| compound | symmetry | system | method | result |
|---|---|---|---|---|
| InGa₂AlSb₂As₂ | Cm | -2% uniaxial strain along [001] | hybrid DFT (HSE06) | calculated smallest direct gap 0.883 eV; energy relative to the unstrained cell 3.220 meV/atom; uniaxial stress, positive in tension -1.880 GPa |
| CdZnS2 | P3m1 | - | DSH | calculated smallest direct gap 2.922 eV |
| SnSi₇ | Pm | - | hybrid DFT (HSE06) | calculated smallest direct gap 0.587 eV |
| SnHgTeSe | Cm | - | mTASK | calculated smallest direct gap 1.268 eV |